According to transition-state theory on optB88-vdW//r2SCAN+rVV10, the reaction Ru(tmm)(CO)3 → Ru(tmm)(CO)2* + CO (Ru(tmm)(CO)3 = tricarbonyl(trimethylenemethane)ruthenium) on amorphous HfO2 with 6.7 OH per nm² (1.19 nm² cell, gas at 10 Pa) (remark: not checked against measurements; one patch of a glass that a learned potential made; with estimated vibrations) has an activation energy from the local Arrhenius slope for gaseous product desorption at 250 °C of 0.36 eV and a log10 of the first-order rate constant for desorption of the gaseous product in s⁻¹ at 250 °C of 10.5. According to DFT-r2SCAN, an O atom (bonded to 2 Ga and 1 Zn; 3.79 Å from the defect) at an O vacancy holding two H (charge +2; as one H on metal and a hydroxyl; the missing O was bonded to 2 In and 2 Zn; nearest metals In at 2.0 Å, In at 2.2 Å, Zn at 2.2 Å, Zn at 2.3 Å and Ga at 3.4 Å) in low-density amorphous InGaZnO4 (5.24 g/cm³) (remark: such values missed their lab check; a learned potential made the glass) has a NQCC C_Q for ¹⁷O of 4.73 MHz and an electric-field-gradient (EFG) asymmetry η of 0.58. According to r2SCAN-D4//ωB97X-D3(BJ), Cl atom elimination from RhCl(NH2) upon gas-phase electron capture to leave the Rh(NH2)⁻ anion (remark: not checked against measurements; a ground state's spin is unsure) has a thermodynamic energy threshold E_thr at 0 K of 2.73 eV. At the rev-vdW-DF2 level, a layer of adsorbed C5H7O2 on a Mo(111) slab (1.55 nm² cell, acac: acetylacetonate) shows an electron work function at a surface coverage of 3.2 nm⁻² of 2.99 eV, a mean net charge per adsorbate from Bader analysis, coverage 3.2 per nm² of -1.41 e, an electron work function at a surface coverage of 3.9 nm⁻² of 2.67 eV and a mean net charge per adsorbate from Bader analysis, coverage 3.9 per nm² of -1.11 e. At the r2SCAN+rVV10 level, ZrCp(NMe2)3 adsorbed on α-cristobalite SiO2(101) with 4.9 Si-CH3 per nm² (molecularly adsorbed at 0.61 per nm²) shows a net Bader charge of the adsorbate of 0.02 e and a vacuum level shift upon adsorption of -0.02 eV. At the r2SCAN+rVV10 level, a top Ag atom (originally bonded to 4 Cl) carrying 1 CH3 (the surface has 1 Cl fewer) on AgCl(100) surface (periodic surface cell, 1.81 nm² in area) (remark: includes a rearrangement of the surface; the whole slab distorted, so it may not be the real surface) shows a net Bader charge on the Ag atom of 0.49 e, a Q_Bader(ligands, total) of -0.16 e, a distance the Ag atom is displaced outwards of -0.10 angstrom, a shortest bond length between the Ag atom and the surface of 2.62 angstrom and a residual coordination number of the Ag atom to the surface of 2. According to DFT-r2SCAN, As on In's site at the antiphase boundary on (110) in InP (F-43m) (after sliding sideways from the ideal structure, charge 0) (remark: not checked against measurements) has a segregation energy at the site closest to the fault plane (negative = bound) of -0.609 eV. According to rev-vdW-DF2//r2SCAN+rVV10, the reaction Al(acac)2* + F* → Al vacancy + AlF(acac)2(g) at a top Al atom (originally bonded to 2 O and 2 F) on amorphous Al2O3 with 7.2 F per nm² (1.11 nm² cell) (remark: not checked against measurements; crowded by its periodic images; one patch of a glass that a learned potential made; the surface is metastable, as it has a lower form) has a desorption energy of the etching product of 2.31 eV. At the DLPNO-CCSD(T)/CBS//B3LYP-D4 plus ωB97M-V/SMD solvation with no outer waters level, the reaction [MoO3(C2H4NO2)(OH)]²⁻ + C2H5NO2 ⇌ [MoO3(C2H4NO2)2]²⁻ + H2O in aqueous solution (ligand, in any protonation state: glycinate) (remark: not checked against measurements, and ωB97M-V/SMD's mean absolute error on binding constants is 8.1 log units) shows a logarithm of the equilibrium constant (log_10 K) at 25 °C of 6.2. At the DFT-r2SCAN level, Al (Fm-3m) (in tension along [211], other stresses relaxed) shows an effective elastic modulus of the slowest sound wave at tensile strain ε = 10% of 13.2 GPa and an effective elastic modulus of the slowest sound wave at tensile strain ε = 12.5% of 7.0 GPa. According to transition-state theory on r2SCAN+rVV10, the reaction O-H* + Ru(tmm)(CO)3 → O-Ru(CO)3(tmm·H)* (Ru(tmm)(CO)3 = tricarbonyl(trimethylenemethane)ruthenium) on Co native oxide surface model: wurtzite CoO(0001), 5.7 OH/nm², all bridging (1.40 nm² supercell, gas pressure 10 Pa) (remark: this method missed its lab check on sticking probabilities; the saddle may be that of another motion; with estimated vibrations) has an Arrhenius activation energy at 250 °C, relative to the adsorbed state of 0.85 eV, a log10 of the pre-exponential factor for the reaction from the adsorbed state in s⁻¹ at 250 °C of 12.5, a log k (base 10, k in s⁻¹) for the surface reaction from the adsorbed state at 250 °C of 4.3, a log kb (base 10, backward reaction, s⁻¹) at 250 °C of 5.4 and a log10 of the forward rate per site in s⁻¹ at 250 °C, ignoring the reverse reaction of -3.1. According to transition-state theory on RPBE//r2SCAN+rVV10, the reaction N-Si(SiCl3)Cl2* + H → N-Si(SiCl3)Cl* + HCl (ligand's removal by a hydrogen atom; following N-H* + Si2Cl6 → N-Si(SiCl3)Cl2* + HCl; the grafted Si is bonded to one NH of the surface; SiCl3 = trichlorosilyl) on β-Si3N4(0001) bearing 6.0 NH2 groups and 6.0 NH groups per nm² (slab model with a 1.50 nm² lateral cell) (remark: not checked against measurements) has a decadic logarithm of the rate per available site in 1/s, from the gas phase over the barrier, at 1 Torr and 100 °C of -0.2, a decadic logarithm of the rate per available site in 1/s, from the gas phase over the barrier, at 1 Torr and 200 °C of 1.0, a decadic logarithm of the rate per available site in 1/s, from the gas phase over the barrier, at 1 Torr and 300 °C of 1.7 and a decadic logarithm of the rate per available site in 1/s, from the gas phase over the barrier, at 1 Torr and 400 °C of 2.3. According to rev-vdW-DF2, CHC adsorbed on Ni-terminated δ-Ni2Si(100) (axes b < a < c) has a net Bader charge of the adsorbate of -0.49 e, a Δφ on adsorption at 1.05 nm² per adsorbate of -0.07 eV and an ω_max of the adsorbate (harmonic) of 3192 cm-1. At the HSE06 on r2SCAN geometries level, an O atom (bonded to 2 In and 2 Ga at 1.99 to 2.17 Å) in a-In–Ga–Zn–O with cation ratio In:Ga:Zn = 2:1:1 (quenched, defect-free, sample ID 2) (remark: such values missed their lab check; a learned potential made the glass) shows a NQCC C_Q for ¹⁷O of 2.03 MHz. At the B2GP-PLYP-D3(BJ)//ωB97X-D3(BJ) level, the dissociative attachment reaction e⁻ + Cu(O2CH)2(g) → Cu(O2CH)⁻(g, rearranged) + O2CH(g) (remark: not checked against measurements) shows a thermodynamic energy threshold E_thr at 0 K of 1.91 eV. At the DD-r2SCAN level, the C_i-H_i complex in C (#227) (minimum-energy configuration at every charge state) shows a charge-state transition level (0/−1) referenced to the VBM of 4.48 eV, a pressure coefficient of the (0/-1) charge transition level with respect to the valence band edge of 2 meV/GPa and a shift per unit pressure of the (0/-1) trap depth measured from the conduction band edge, EC − ET of 4 meV/GPa. According to HSE06 on r2SCAN geometries, an In atom (bonded to 5 O; 2.45 Å from the defect) at interstitial H (charge -1; as a hydroxyl; nearest metals In at 2.4 Å, In at 2.4 Å, In at 2.5 Å, In at 2.9 Å and Ga at 3.0 Å) in a-In–Ga–Zn–O with cation ratio In:Ga:Zn = 4:1:1 (remark: such values missed their lab check, which had only other elements; a learned potential made the glass; metals trap two of the electrons, and in HSE06 such forms are almost never as stable as charge +1; includes a lasting rearrangement of the glass) has a C_Q (e²qQ/h) of ¹¹⁵In of 272 MHz. According to DFT-PBEsol, Al2Ge2Sr (#164) (crystal structure from r2SCAN) (remark: it has a gap, or nearly one, in some functional, so may be no metal) has a product of bulk resistivity and electron mean free path for current along a, with constant mean free path of 64.0 ×10⁻¹⁶ Ω m², a resistivity–mean free path product for transport along c, constant-λ approximation of 168 ×10⁻¹⁶ Ω m² and a constant-mean-free-path ρλ (harmonic mean over the three principal axes) of 80.6 ×10⁻¹⁶ Ω m². According to DFT-r2SCAN, HfO2 in the monoclinic P21/c phase, Nb substituting on 6.25% of cation sites and N on 3.12% of anion sites (zero external stress, random alloy modelled by one Hf30Nb2O62N2 SQS) (remark: not checked against measurements) has a one third of the trace of the optical dielectric tensor of 4.76. According to transition-state theory on rev-vdW-DF2//r2SCAN+rVV10, pentakis(dimethylamido)tantalum adsorbed on a full inhibitor layer of acetylacetone (enol) (bound by Hacac → C5H7O2* + ½ H2; 2.7 per nm²), less one molecule per cell, on clean (110) facet of W (1.48 nm² supercell, gas pressure 10 Pa) (remark: not checked against measurements; with estimated vibrations) has a lg θeq for molecular adsorption at 250 °C, with no reactions considered of -8.0. According to HSE06 on r2SCAN geometries, the F-43m GaAs host with magnesium incorporated at 3.12% of the gallium lattice positions (6.9×10²⁰ cm⁻³) (periodic dopants in the neutral charge state, lattice vectors of the r2SCAN-relaxed undoped host, spin-orbit effects omitted) (remark: not checked against measurements) has a number of free holes contributed by each dopant atom of 1 and a computed host Eg without dopants of 1.304 eV. At the r2SCAN+rVV10 on r2SCAN geometries level, one impact of a neutral 6.8 eV Xe atom on Pt(111) without adsorbates (polar angle of incidence 45°, impact parameters of 1.84 Å and 1.91 Å with respect to two first-layer Pt atoms, surface temperature 0 K, evaluated when the force on the projectile peaks) (remark: not checked against measurements; one trajectory, not a mean) shows a potential energy with respect to the substrate at rest and the projectile at infinite separation of 1.78 eV. At the RPBE level, H interstitial segregant at the (112)[1-10] symmetrical tilt grain boundary in C11b-type MoSi2 (0.82 nm² per solute atom) (remark: not checked against measurements) shows a Rice-Wang change in work of separation per solute atom, solute at its most stable site on either fracture surface (negative if embrittling) of -0.47 eV. According to harmonic transition-state theory on rev-vdW-DF2, OSiO* → SiO* + O* on the Si-terminated NbSi2(10-12) surface (remark: this method missed its lab check on barriers; the surface itself rearranges; the barrier may be too low, as DFT didn't follow the whole path) has a log10 k_fwd (s⁻¹) at 200 °C of 7.2, a log10 k_fwd (s⁻¹) at 300 °C of 8.2, a log10 k_fwd (s⁻¹) at 400 °C of 8.9 and a log₁₀(k_−1/s⁻¹), reverse step, per site with θ = 1 for each reacting adsorbate, T = 300 °C of 6.8. At the HSE06 on r2SCAN geometries level, an O atom (bonded to 1 In, 1 Ga and 2 Zn; to 1 Ga and 2 Zn without the defect; 2.50 Å from the defect) at interstitial H (charge -1; as H on metal; nearest metals Zn at 1.7 Å, Zn at 1.8 Å, Zn at 1.9 Å, In at 3.3 Å and In at 3.3 Å) in a-In–Ga–Zn–O with cation ratio In:Ga:Zn = 5:1:3 (remark: such values missed their lab check; a learned potential made the glass; usually not the lowest form at this charge) shows a NQCC C_Q for ¹⁷O of 3.18 MHz. At the rev-vdW-DF2 level, Ru(PF3)* → Ru* + PF3* on the Ru(0001) surface (remark: this method missed its lab check; a bond is so stretched that an adsorbate may be little more than its pieces; a ligand is bound by another atom than usual) shows a forward barrier Ea,fwd, referenced to the adsorbed reactant of 0.44 eV. According to DFT-r2SCAN, Al2Pt3Sr (#191) (crystal structure from r2SCAN) has an average Fermi velocity of 10.3 ×10⁵ m/s. At the ωB97X-D3(BJ) level, gaseous Rh(PF3)2 (name: bis(trifluorophosphine)rhodium) shows a Hirshfeld charge on Rh of 0.07 e, a Hirshfeld charge on each trifluorophosphine ligand of -0.04 e, a Rh Hirshfeld spin population of 0.73 and a Hirshfeld spin population on each trifluorophosphine ligand of 0.13. At the transition-state theory on RPBE//r2SCAN+rVV10 level, the etch step CF4(g) → CF3 (on 1 O) + F (on 1 Zr) (CF4 breaking its C-F bond) on unmodified (-111) face of monoclinic-phase ZrO2 (periodic surface cell, 1.33 nm² in area) (remark: not checked against measurements) shows a log10 of the rate in s⁻¹ at which a free site reacts over the barrier with the gas at 1 Torr, 25 °C of -37.4, a log10 of the rate in s⁻¹ at which a free site reacts over the barrier with the gas at 1 Torr, 250 °C of -20.4 and a log10 of the rate in s⁻¹ at which a free site reacts over the barrier with the gas at 1 Torr, 600 °C of -11.1. According to ωB97M(2)//PBE0-D3(BJ), the gas-phase reaction InMe3 + NH3 → InMe2(NH2) + CH4 (remark: not checked against measurements; the barrier from the reactants' complex may be much higher) has a one-step activation enthalpy at 298 K relative to the separated reactants of 70.9 kJ mol⁻¹. At the DFT-r2SCAN level, an In atom (bonded to 5 O at 2.08 to 2.29 Å) in amorphous In2O3 (a-In2O3) (quenched, defect-free, sample ID 1) (remark: such values missed their lab check, which had only other elements; a learned potential made the glass; the sign means little, as η is near 1) shows a C_Q (e²qQ/h) of ¹¹⁵In of 109 MHz and an electric-field-gradient (EFG) asymmetry η of 1. At the transition-state theory with Eckart tunneling on CCSD(T)//ωB97X-D3(BJ) level, SiCl(CH3)3 + SiH4 → CH3Si(CH3)2SiH3 + HCl (silylation, gas phase) (remark: not checked against measurements) shows a log₁₀ of the second-order rate constant (cm³ molecule⁻¹ s⁻¹) in the infinite-pressure limit at 100 °C of -48.3, a log₁₀ of the second-order rate constant (cm³ molecule⁻¹ s⁻¹) in the infinite-pressure limit at 200 °C of -40.7, a log₁₀ of the second-order rate constant (cm³ molecule⁻¹ s⁻¹) in the infinite-pressure limit at 300 °C of -35.7 and a log₁₀ of the second-order rate constant (cm³ molecule⁻¹ s⁻¹) in the infinite-pressure limit at 400 °C of -32.2.